Simulation summary

- rutile tin dioxide, Pt-for-Sn substitution, charge +1, spin 1/2, about D2h symmetry, nucleus: Pt with 6 O at 1.94 to 2.00 Å, part of the defect and with the most spin: HSE06 (remark: transition-metal guests' couplings missed their lab check; much of the isotropic part may be the PAW potential's error; the orbital term is left out, and may be large) isotropic hyperfine interaction a_iso with platinum-195 -562 MHz